Calculated properties

1. clean Si(111)-2×2 with adatoms, reaction SiH2Cl2(g) → SiH2Cl* + Cl* (dissociative adsorption; SiH2Cl goes to the Si rest atom and Cl to the Si adatom) at an adatom and the nearest rest atom (bare Si and bare Si), 1.54 nm² cell: r2SCAN+rVV10 (remark: not checked against measurements) adsorption energy before reaction (negative if bound) -0.37 eV, E_rxn (product vs. separated reactants) -2.11 eV
2. α-cristobalite SiO2(101) with 4.9 single silanols per nm², etch step (*O)3ZrF + HCl(g) → (*O)2ZrClF···*OH (HCl adding across the Zr-O back bond; Zr in place of the reacting Si atom), 1.63 nm² cell: RPBE//r2SCAN+rVV10 (remark: not checked against measurements; a lower adsorbed state, with the proton already passed, may exist) reactant adsorption energy (negative if bound) 0.02 eV